Computed values

According to optB88-vdW, Lu2Sc2Cu4O4SeS3 (space group I4mm) (remark: doubtful: it includes the strain energy of another functional's geometry) has an energy of mixing ΔE_mix (reference states: LuScCu2O2Se2 and LuScCu2O2S2, both in space group P4mm) of 4.425 meV per atom.